Simulation summary

r2SCAN+D3(BJ) predicts that Ti<sub>2</sub>Ag (I4/mmm) has a DOS within ~0.2 eV of E<sub>F</sub> of 0.587 states/eV per atom and an average band velocity magnitude at E<sub>F</sub> of 3.712 10⁵ m/s.
DFT (LDA) gives Ni<sub>3</sub>AgCu<sub>2</sub>Au<sub>2</sub> (R3m) a DOS within ~0.2 eV of E<sub>F</sub> of 0.861 states/eV per atom.